Computed values

[PBE0] TlNbO4 (P2/c, #13): net magnetic moment μ = 0.00 Bohr magnetons per atom
[DFT-r2SCAN] GaRe3N6 (P6_322, #182) (remark: with spin-orbit coupling): E_compound − E_competing phases = 35 meV/atom
[DFT-r2SCAN] Be3B2O3N2 (R3m, #160): heat of formation = -2.23 eV/atom
[r2SCAN+rVV10] TaMoTe2S2 (P-3m1): calculated bandgap = 0.00 eV
[r2SCAN+rVV10, against HSE06's band edges] Li2ZnGaAlS5 (C2, #5), P atom occupying a S lattice site: acceptor energy level EA measured from the top of the valence band = 1.21 eV, energy separation between the deepest defect level and the nearest band edge = 1.21 eV, peak position of the acceptor luminescence band = 2.56 eV, classical barrier for nonradiative carrier capture = 3.47 eV
[DFT-HSE06] NaScS2 (R-3m, #166): volume per atom = 20.1 Å³ per atom
[r2SCAN+rVV10] Rb2NaCa4CuI12 (C2/m, #12): heat of formation = -1.59 eV/atom
[DFT-r2SCAN] Ag15Ge2P15N32 (001) (P1, #1) (remark: perhaps lowered by a distortion): specific surface energy = 1.94 J/m^2